First-principles data

With r2SCAN, we obtain for interstitial He in C54 TiGe2 [Fddd] a He binding energy (one added atom) of -3.47 eV, a ΔV on adding one He atom of 12.8 Å3 and a change in total cell magnetisation on addition of one helium atom of 0.00 μB.

With HSE06, we obtain for Gd<sub>4</sub>Si<sub>3</sub>O<sub>12</sub> [I-43d] an enthalpy of formation of -3.30 eV per atom.

With r2SCAN, we obtain for Li<sub>2</sub>Mg<sub>3</sub>Ti<sub>5</sub>O<sub>3</sub>N<sub>5</sub>F<sub>2</sub> [P4/mmm] a total magnetic moment per atom of 0.00 Bohr magnetons per atom.

With the study of doping limits (r²SCAN+rVV10, against HSE06's band edges), we obtain for orthorhombic BiSbSe<sub>3</sub> [Pnma] a p-type dopability limit above the valence band edge of 0.21 eV and an n-type doping limit below the CBM of 0.06 eV.

Calculations on ordered Mg<sub>0.5</sub>Cd<sub>0.5</sub>Te [Pna2<sub>1</sub>] with r²SCAN+rVV10 yield a density ρ of 4.79 g cm⁻³, a decomposition energy (negative if stable) of 4 meV/atom and a cohesive energy of 2.81 eV per atom.

Calculations on BeScB<sub>3</sub>O<sub>7</sub> [C222<sub>1</sub>] with r2SCAN yield a stabilisation energy of the self-trapped hole relative to the delocalised hole of 0.67 eV and a position of the hole polaron level relative to the valence band edge of 1.95 eV.

With DD-RSH-CAM with spin-orbit coupling, we obtain for AgBiS2 [P3121] a theoretical E<sub>g</sub>^dir − E<sub>g</sub> (DD-RSH-CAM) of 0.47 eV.

With r²SCAN+rVV10, we obtain for Hg<sub>2</sub>Mo<sub>3</sub>I<sub>7</sub>Br [P-1] a shear modulus of 6 GPa and a Young's modulus of 15 GPa.

Calculations on La4CuAu2As8 [Cm] with r2SCAN yield an enthalpy of formation of -0.98 eV per atom.

With r2SCAN, we obtain for the (001) surface of Fe3Te4 [C2/m] a workfunction of 4.68 eV.

With r2SCAN, we obtain for intermetallic NiPt<sub>3</sub>Zn<sub>4</sub> [Cmmm] a compression modulus of 190 GPa.

With PBEsol, we obtain for the (110) surface plane of niobium nickel silicide (Nb<sub>3</sub>Ni<sub>2</sub>Si) [Fd-3m] (spin polarisation off) a surface energy of 2.68 J m-2.

With r2SCAN, we obtain for the (001) surface of Al2V3O8 [P43212] a surface energy of 1.12 J m-2.

With r²SCAN+rVV10, we obtain for the (10-11) surface plane of silver iodide (AgI) [P-3m1] a surface energy of 0.21 J m-2.

With G0W0@r²SCAN, we obtain for strontium beryllium oxide (SrBe<sub>3</sub>O<sub>4</sub>) [P-62c] a G0W0-corrected r2SCAN minimum direct band gap of 6.78 eV and an energy difference between the lowest direct and fundamental quasiparticle gaps (G₀W₀, r²SCAN starting point) of 0.00 eV.

Calculations on the (0001) surface plane of intermetallic Ir<sub>15</sub>Ga<sub>16</sub> [R-3m] with r2SCAN yield a workfunction of 4.81 eV.

Calculations on titanium rhodium silicide (TiRhSi) [Pnma] with r2SCAN yield a density ρ of 6.91 g cm⁻³, a decomposition energy (negative if stable) of -87 meV/atom, a cohesive energy of 5.96 eV per atom and a density of states at the Fermi energy of 0.84 per eV per atom.

With HSE06, we obtain for Ti4Ta2O13 [C2/m] a theoretical electronic band gap of 4.03 eV.

With PBEsol, we obtain for Ba<sub>4</sub>PbAcIn<sub>2</sub>O<sub>10</sub> [P4/mmm] a compression modulus of 97 GPa.

With the study of doping limits (r²SCAN, against HSE06's band edges), we obtain for scandium copper antimonide (Sc<sub>3</sub>Cu<sub>3</sub>Sb<sub>4</sub>) [I-43d] a p-type dopability limit above the valence band edge of -0.49 eV and an n-type doping limit below the CBM of 0.03 eV.

Calculations on lutetium zinc selenide (Lu<sub>2</sub>ZnSe<sub>4</sub>) [P6<sub>3</sub>mc] with r2SCAN yield a shear modulus of 29 GPa and a Young's modulus of 75 GPa.

Calculations on hafnium molybdenum nitride (HfMoN<sub>3</sub>) [Cmcm] with r2SCAN yield a shear modulus of 153 GPa and a Young's modulus of 393 GPa.

With r²SCAN+rVV10, we obtain for the (11-2) surface plane of As<sub>4</sub>S<sub>5</sub> [P2<sub>1</sub>/m] a surface energy of 0.18 J m-2.

Calculations on intermetallic Pt<sub>4</sub>Be [I4/m] with r2SCAN yield an enthalpy of formation of -0.28 eV per atom.